## Hg3Mg5S7Se (space group P3m1, no. 156)
PBE0@PBE results
calculated band gap E_g: 2.20 eV

## LiIn2AsS2 (space group I-4m2, no. 119)
PET-MAD-S 1.6+D3(BJ) (machine-learned potential) results
G_Hill: 22.50 GPa
VRH Young's modulus: 58.23 GPa
elastic modulus C11: 93.93 GPa
elastic modulus C12: 22.83 GPa
elastic modulus C13: 36.36 GPa
elastic modulus C33: 53.72 GPa

## In2AlPAs2 (space group P-3m1, no. 164)
r2SCAN results
D(E) averaged from about 0.2 eV below to about 0.2 eV above E_F: 0.449 states/eV per atom

## tetragonal SrTiO3 (space group I4/mcm), -3% biaxial strain in the (001) plane, other dimensions held
PBEsol results
lowest Γ-point phonon frequency excluding acoustic modes (imaginary reported as negative): 64.32 1/cm
average ε_∞: 6.309
mean long-wavelength refractive index: 2.512
birefringence (n_e − n_o): -0.014
expt.: unstrained SrTiO3 (Pm-3m): refractive index 2.49 (average index, visible); unstrained SrTiO3 (perovskite, Pm-3m): electronic permittivity 5.2; unstrained SrTiO3 (phase not stated): size of the birefringence 0.0024 (single crystal, fully 18O-substituted, approximate low-temperature maximum, under 1.40 kV/cm along [110], rotating analyzer)

## Mg4PdCu3 (space group P4/mmm, no. 123)
HSE06 results
lowest Γ-point phonon frequency excluding acoustic modes (imaginary reported as negative): 57.42 1/cm

## SnPt2S3Se3 (space group P3m1)
HSE06+D3 results
unit-cell parameter a: 3.645 Å
c: 16.70 Å
calculated density: 7.277 g cm⁻³
avg. NN distance r_NN: 2.494 Å
d_min(Sn–first shell): 2.652 Å
maximum first-shell bond length around tin: 2.656 Å

## MoFeGa (space group Imm2, no. 44), spins parallel
PBEsol results
magnetic moment per atom: 0.00 Bohr magnetons per atom

## Ba4NiAu (space group C2/m)
HSE06 results
formation energy from the elements: -0.23 eV atom⁻¹

## GeO2 (space group P21, no. 4)
LDA results
effective mass of electrons: 0.48 m₀

## Ca2HgO3 (space group P-3m1, no. 164)
PBEsol results
lowest Γ-point phonon frequency excluding acoustic modes (imaginary reported as negative): 77.77 1/cm
average ε_∞: 5.338
mean long-wavelength refractive index: 2.311

## C3H9ClSi (space group P21/m, no. 11), at 4 GPa
r2SCAN+D3(BJ) results
direction-averaged hole mass m_h (harmonic mean): 1.422 m₀

## AuCuO (space group P21/m, no. 11)
PBEsol results
formation energy from the elements: -0.13 eV atom⁻¹

## rhombohedral BiFeO3 (space group R3c)
PBEsol results
magnetic moment per atom: 0.00 Bohr magnetons per atom
expt.: BiFeO3 (perovskite): saturation moment per atom 0.01 μB (in a saturating field, 5 K, weak ferromagnetism of canted antiferromagnet, epitaxial film, SQUID magnetometry)

## LaSc3Co4Ge2Si2 (space group I4mm, no. 107), -2% biaxial strain in the (001) plane
HSE06 results
remark: doubtful: the gap is so narrow that the bands may be crossed or inverted
calculated band gap E_g: 0.13 eV

## Na4NiO4 (space group C2/m, no. 12)
PET-OMat-S (machine-learned potential) results
remark: without LO-TO splitting
top zone-centre optical mode: 622 1/cm

## La2MnCuSi4 (space group Amm2)
r2SCAN results
remark: doubtful: it includes the strain energy of another functional's geometry
formation energy from the elements: -0.59 eV atom⁻¹